Computed values

At the LDA level, ZrPt2S2Se4 (#12) shows a V/N of 20.2 Å³/atom.

According to r2SCAN+rVV10, NbRu5 (Cmmm) has an average DOS within approximately ±0.2 eV of the Fermi level of 0.972 states/eV per atom.

At the rVV10 level, Cd6SSeTe4 (#156) shows a wavenumber of the lowest-lying optical phonon at the Brillouin zone centre (negative if imaginary) of -44.77 1/cm.

According to PBEsol, BaSrPtZn intermetallic (#160) has a wavenumber of the lowest-lying optical phonon at the Brillouin zone centre (negative if imaginary) of 57.80 1/cm, an e-ph resistivity at 300 K (I ∥ ab) of 39.76 micro-ohm cm, a ρ_ph(300 K) along c of 38.01 micro-ohm cm, an electron-phonon coupling constant λ of 0.195 and an average distance an electron travels between collisions at 300 K of 9.793 nm.

According to HSE06, SrNiLiGa intermetallic (#160) has a V/N of 21.2 Å³/atom.

At the vdW-DF-cx level, ordered SnSSe0.5Te0.5 (#156) (-0.5% uniaxial strain along [1-100]) shows a V/N of 25.8 Å³/atom.

At the mBEEF level, infinite-layer SrCuO2 (P4/mmm) (+0.75% uniaxial strain along [100]) shows an average DOS within approximately ±0.2 eV of the Fermi level of 0.179 states/eV per atom, a Fermi-surface average of v_F of 6.786 10⁵ m/s, a strain energy of 0.256 meV/atom and a σ (uniaxial, tension positive) of 1.458 GPa.

At the r2SCAN+SOC level, Rb2ThSnS4 (rubidium thorium tin sulfide) (#10) shows a m_e* of 0.85 m0.

According to AM05+SOC, FrScSe2 (francium scandium selenide) (#194) has a m_e* of 0.55 m0.

According to MS-PBEl, Be2CdS2Se (#36) has a m_e* of 0.53 m0.

According to PBEsol+D3(BJ), F (#12) (at 3 GPa) (remark: without LO-TO splitting) has a highest phonon wavenumber at q = 0 (without LO–TO splitting) of 928 1/cm.

At the HSE06 level, ScGaAl2N4 (P3m1) (+1% uniaxial strain along [0001], other dimensions held) shows a theoretical bandgap of 4.05 eV.

According to HSE12s+SOC, ordered In0.6Ga0.2Al0.2Sb (#160) (+1.5% shear strain between [0001] and [1-100]) (remark: doubtful: the gap is so narrow that the bands may be crossed or inverted) has a theoretical smallest valence-to-conduction band gap at the same k-point of 0.129 eV.

According to LDA, AgCu6Ge (silver copper germanide) (#187) has a V/N of 12.1 Å³/atom.

At the r2SCAN level, AlB2P3 (#156) (at 10 GPa) shows a V/N of 13.4 Å³/atom.

At the r2SCAN+D3(BJ) level, TeSe2 (#166) (+3% biaxial strain in the (0001) plane, other dimensions held) shows an average nearest-neighbour interatomic distance of 2.842 Å, a shortest Te–neighbor distance in the first coordination shell of 2.842 Å and a longest Te–neighbour distance in the first coordination sphere of 2.842 Å.

At the PBEsol level, rhombohedral MoB2 (remark: without LO-TO splitting) shows a highest phonon wavenumber at q = 0 (without LO–TO splitting) of 927 1/cm.

At the rev-vdW-DF2 level, Al2SSe2 (I41md) (remark: without LO-TO splitting) shows a highest phonon wavenumber at q = 0 (without LO–TO splitting) of 490 1/cm.

At the r2SCAN+SOC level, HfTi3Zr4N2 (Fmmm) shows a V/N of 16.9 Å³/atom.

At the LDA level, In4SSe3Te2 (R3m) shows an average DOS within approximately ±0.2 eV of the Fermi level of 0.229 states/eV per atom.

According to GAM, ScAl2N3 (scandium aluminum nitride) (#119) has a V/N of 11.9 Å³/atom.

At the r2SCAN level, K2PtS2 (potassium platinum sulfide) (#36) (at 4 GPa) (remark: without LO-TO splitting) shows a highest phonon wavenumber at q = 0 (without LO–TO splitting) of 373 1/cm.

According to r2SCAN+SOC, Ba2ZrNbO6 (barium zirconium niobium oxide) (#225) (at 2 GPa) has a theoretical bandgap of 0.00 eV.

According to PBEsol, SrRhNi intermetallic (#74) (on the lattice of CaRhNi) has an average DOS within approximately ±0.2 eV of the Fermi level of 0.740 states/eV per atom, a polarization-averaged intraband plasma energy of 3.902 eV and a direction-averaged ρλ of 12.93 10⁻¹⁶ Ω m².

At the r2SCAN+D3(BJ) level, Ba3Lu4O9 (barium lutetium oxide) (#155) (+1% biaxial strain in the (0001) plane) shows a ⟨ε_∞⟩ of 4.007, a mean long-wavelength refractive index of 2.002 and a refractive index difference n_e − n_o of 0.035.

At the PBEsol level, ordered Mg0.4Cd0.2Zn0.4O (#44) shows a G_H of 34.43 GPa, an aggregate Young's modulus Y (VRH) of 94.64 GPa, a Poisson's ratio ν_H in the Hill approximation of 0.374, a longitudinal acoustic velocity (polycrystalline average) of 5.912 km/s and a transverse elastic wave velocity in the polycrystal of 2.649 km/s.

According to PBEsol, Pb4SnSTe4 (#166) (+2% biaxial strain in the (10-10) plane, other dimensions held) has a strain energy of 8.334 meV/atom and an average of the two in-plane principal stresses (tension taken as positive) of 2.034 GPa.

According to HSE12, YNiGa2 intermetallic (#166) (remark: without LO-TO splitting) has a highest phonon wavenumber at q = 0 (without LO–TO splitting) of 245 1/cm.

According to MACE-MPA-0 (machine-learned potential), BaMnRhP2 (barium manganese rhodium phosphide) (#119) has a bulk modulus K of 63 GPa.

According to PBEsol, Li2LaBiSe4 (lithium lanthanum bismuth selenide) (#10) has a hole effective mass (harmonic mean over directions) of 0.323 m0, a G_H of 21.89 GPa, an aggregate Young's modulus Y (VRH) of 55.66 GPa, a Poisson's ratio ν_H in the Hill approximation of 0.272, a longitudinal acoustic velocity (polycrystalline average) of 3.461 km/s and a transverse elastic wave velocity in the polycrystal of 1.938 km/s.

According to r2SCAN+rVV10, inverse Heusler Mn2RuSn (#216) (-0.5% biaxial strain in the (111) plane) has a magnetization M of 2.00 μB per atom.

According to r2SCAN+D3(BJ)-ATM, ZnGa2O4 (zinc gallium oxide) (#63) has a ΔH_f of -1.88 eV per atom.